We ran revTPSS on C14 HfAl2 (No. 194) and found that its formation enthalpy is -0.47 eV per atom.
We ran GGA-PBEsol on tetragonal MnSn2 (No. 140) and found that its formation enthalpy is 0.00 eV per atom. When it is measured, the formation enthalpy is -27.4 kJ/mol (tetragonal, 298 K).
We ran r2SCAN meta-GGA on orthorhombic CsYHgSe3 (No. 63) and found that its formation enthalpy is -1.46 eV per atom.
We ran rev-vdW-DF2 on perovskite GdMnO3 and found that its formation enthalpy is -2.80 eV per atom.
When UO2 (Fm-3m) is calculated with revTPSS, the formation enthalpy is -3.21 eV per atom. Measurements on UO2 (Fm-3m) find a formation enthalpy of -1085 kJ/mol, or -3.7484 eV/atom (uraninite, 298.15 K, combustion calorimetry).
When rutile SnO2 is calculated with r2SCAN+rVV10, corrected for spin-orbit coupling, the formation enthalpy is -1.95 eV per atom. As measured, it has a formation enthalpy of -138.8 kcal/mol (rutile).
When orthorhombic Cd4P2I3 (No. 61) is calculated with vdW-DF2, the formation enthalpy is -0.36 eV per atom.
We ran HSE06 hybrid DFT on rock-salt SrSe (No. 225) and found that its formation enthalpy is -2.27 eV per atom. As measured, it has a formation enthalpy of -385.8 kJ/mol (298 K).
We ran HSE06, corrected for spin-orbit coupling on scheelite-type PbWO4 (No. 88) and found that its formation enthalpy is -1.81 eV per atom. In experiments on it, the formation enthalpy is -1121 kJ/mol (tetragonal).
We ran OFR2 on rhombohedral Sb2Te3 (R-3m) and found that its formation enthalpy is -0.11 eV per atom. Experimentally, it has a formation enthalpy of -56.5 kJ/mol (rhombohedral, 298 K).
We ran RPBE on chalcopyrite CdSiAs2 and found that its formation enthalpy is -0.11 eV per atom. In the lab, CdSiAs2 (I-42d) shows a formation enthalpy of -74.5 kJ/mol.
When Sn4As3 (R-3m) is calculated with SCAN, the formation enthalpy is -0.03 eV per atom.